Simulation summary

When anatase (titanium dioxide) is calculated with DFT (PBEsol) (remark: doubtful), the hole mass (harmonic mean over directions) is 1.394 m_e. Measurements on it find a hole mass of 0.8 m_e (anatase, 298 K).
We ran DFT-LDA on BRbSe3 (space group P2_1/c) and found that its hole mass (harmonic mean over directions) is 0.923 m_e.
We ran r2SCAN+SOC on potassium yttrium tetrafluoride (space group R-3m) (remark: doubtful) and found that its hole mass (harmonic mean over directions) is 2.540 m_e.
We ran optB88-vdW on ordered W0.5Mo0.5SeTe (space group Pm) and found that its hole mass (harmonic mean over directions) is 1.196 m_e.
We ran r2SCAN meta-GGA on K2AlInTe4 (space group I-42m) and found that its hole mass (harmonic mean over directions) is 0.651 m_e, its shear modulus (Hill average) is 12.52 GPa, its Young's modulus (Hill average) is 31.03 GPa, its highest zone-centre vibration of the computed cell is 303.1 cm⁻¹, its energy of mixing from KInTe2 and KAlTe2 in the I4/mcm structure is 2.967 meV/atom and its Poisson's ratio (Hill average) is 0.239.
We ran mBJ on K2ZnS2O6 (space group R-3m) and found that its hole mass (harmonic mean over directions) is 8.359 m_e.
We ran r2SCAN meta-GGA on ordered In0.25Ga0.75P0.75Sb0.125As0.125 (space group P1) and found that its hole mass (harmonic mean over directions) is 0.174 m_e and its energy of mixing from InGa3P3As and InGa3P3Sb in the P1 structure is 3.015 meV/atom.
We ran PBE+D3(BJ) on Hf2SSe5Zr (space group Cm) (remark: doubtful: the gap is so narrow that the bands may be inverted) and found that its hole mass (harmonic mean over directions) is 0.289 m_e.
When a free-standing 2D crystal of ordered WSe1.5Te0.5 (space group C2/m) (1 layer) is calculated with LAK, the hole mass (harmonic mean over directions) is 0.425 m_e.
When GeSi10Sn (space group Pm) is calculated with optB88-vdW (remark: doubtful: the gap is so narrow that the bands may be inverted), the hole mass (harmonic mean over directions) is 0.208 m_e.
When AgCs5S3 (space group P-62m) is calculated with DFT (PBE), the hole mass (harmonic mean over directions) is 2.321 m_e.
When ordered Na0.5Li0.5Ta0.5Nb0.5O3 (space group R3) is calculated with DFT (PBE), the hole mass (harmonic mean over directions) is 2.551 m_e and the energy of mixing from Li2TaNbO6 and Na2TaNbO6 in the R3 structure is 16.21 meV/atom.